Computed values

intermetallic InSn (P4/mmm) by PBE → volume 27.8 Å³/atom